Q: What does DFT-LDA give for Hf<sub>0.5</sub>Zr<sub>0.5</sub>O<sub>2</sub> with the monoclinic P21/c structure, Na acceptors on 6.25% of the cation sublattice, O-site vacancies (4.69%) providing charge compensation (zero pressure, one Hf<sub>15</sub>Zr<sub>15</sub>Na<sub>2</sub>O<sub>61</sub> SQS)?
A: The mean static permittivity (at fixed strain) is 17.4, the lowest principal static permittivity (at fixed strain) is 14.8, the middle principal static permittivity (at fixed strain) is 18.3 and the highest principal static permittivity (at fixed strain) is 19.2.